Formula  Case  Theory  Remark  Result
CH₃C(CH)(CH₂)NH₂(ads) on Pt(111)  -  rev-vdW-DF2  this method missed its lab check  formation energy (against CH4(g), NH3(g) and H2(g)) 2.69 eV
clean (110) surface of tungsten  surface W atom (bonded to 10 W, and to Ti of the adsorbate; level with the adsorbate-free surface's top heavy atom; one of 2 alike) beside the adsorbed product of the step TiCl3* → TiCl2* + Cl* (earlier: TiCl4 dissociates at its bond to Cl), adsorbed at a surface density of 0.88 × 10¹⁴ per cm²  r2SCAN on r2SCAN+rVV10 geometries  the product may have lower forms  Bader charge of W (ground state) -0.18 e; Bader charge of W (with the core hole, counting its charge) -0.81 e
alpha-cristobalite SiO₂ (101) surface carrying 4.9 × 10¹⁴ single silanols/cm²  band of the O-H stretch of weakly hydrogen-bonded OH bonded to Si (the lower in wavenumber of 2 such; one mode per cell) at the reacting site before the step O-SiMe3* + AlMe3 → O-AlMe2* + SiMe4 (earlier: SiMe3(NMe2) binds at O-H and loses NMe2 as HNMe2), 1.6 nm² surface cell  r2SCAN+rVV10  not checked against measurements  infrared intensity (per cell, field normal to the surface) 15 km/mol
InF3(01-12)  ligand transfer F* + SiCl4 → Cl* + SiFCl3, which hands Cl to a top In atom (originally bonded to 6 F), 1.17 nm² cell  RPBE//r2SCAN+rVV10  not checked against measurements  energy of the most strongly bound state found (relative to the separated reactants) -0.43 eV; reaction energy (from the most strongly bound state found to the separated products) -0.24 eV